First-principles data

rutile SnO2 (P42/mnm), Mn on Sn's site, neutral, 3 unpaired electrons by r²SCAN + T-matrix (remark: not checked against measurements; leaves out scattering by the defect's spin or reorientation) → lowest phonon scattering resonance frequency (sharp or broad) from phase-shift analysis 4.4 THz
zinc-blende BN, F on the N site, charge-neutral by HSE06 (partly with r²SCAN force constants) + T-matrix (remark: not checked against measurements; from a small supercell, whose images affect the defect strongly; rough, as a distortion around the defect is nearly unstable) → lowest phonon scattering resonance frequency (sharp or broad) from phase-shift analysis 4.8 THz
4H-SiC (P63mc, no. 186), Hf on the C site, 4H, neutral Hf_C(h), relaxed off-center, Hf_i–V_C-like by HSE06 (partly with r²SCAN force constants) + T-matrix (remark: not checked against measurements; from a small supercell, whose images affect the defect strongly) → lowest phonon scattering resonance frequency (sharp or broad) from phase-shift analysis 3.2 THz
2H-AlN, interstitial B, q = +1 by PBEsol (partly with r²SCAN force constants) + T-matrix (remark: not checked against measurements; the defect's scattering is probably a little low; a charged defect's resonance can depend on the cell's size) → lowest phonon scattering resonance frequency (sharp or broad) from phase-shift analysis 5.0 THz
cubic diamond (C), interstitial Mn, q = +1 by PBEsol (partly with r²SCAN force constants) + T-matrix (remark: not checked against measurements; from a small supercell, whose images affect the defect strongly; rough, as a distortion around the defect is nearly unstable) → lowest phonon scattering resonance frequency (sharp or broad) from phase-shift analysis 5.0 THz